Computed values

Compound, Symmetry, System, Functional, Remark, Result
α-quartz SiO2, P3_221, "point defect Re_Si, charge -1, spin 2, about C2 symmetry, nucleus: O with 2 Si at 1.59 to 1.62 Å, 3.55 Å from the atom with the most spin, mean of 2 alike", DFT-HSE06, the ground state is unsure, a_iso(¹⁷O) -0.71 MHz; b(¹⁷O) in A∥ = a + 2b -0.24 MHz; ¹⁷O CQ -5.75 MHz; quadrupolar asymmetry parameter ηQ 0.05; atomic spin population (Voronoi partitioning) 0.006 electrons; integrated p spin density inside the atomic PAW sphere 0.002 electrons
monoclinic HfO2, P2_1/c, "point defect Cr_Hf, charge +2, spin 1, about C1 symmetry, nucleus: O with 1 Cr at 1.65 Å and 2 Hf at 2.30 to 2.81 Å, 1.65 Å from the atom with the most spin", PBEsol on HSE06 geometries, "a lower, rearranged state exists; not a gapped ground state in this method", a_iso(¹⁷O) -1.48 MHz; b(¹⁷O) in A∥ = a + 2b 4.13 MHz; ¹⁷O CQ -1.28 MHz; atomic spin population (Voronoi partitioning) -0.033 electrons